Simulation summary

When an In atom (bonded to 5 O; to 6 O without the defect; 2.43 Å from the defect) at an O vacancy holding two H (charge 0; as two H on metals; the missing O was bonded to 3 In and 1 Ga; nearest metals Ga at 1.9 Å, In at 2.3 Å, In at 2.4 Å, In at 2.8 Å and In at 3.6 Å) in low-density a-InGaZnO4 (ρ = 5.53 g/cm³) is calculated with LAK on r²SCAN geometries (remark: such values missed their lab check, which had only other elements; a learned potential made the glass; includes a lasting rearrangement of the glass), the quadrupole coupling C_Q of ¹¹⁵In is -260 MHz.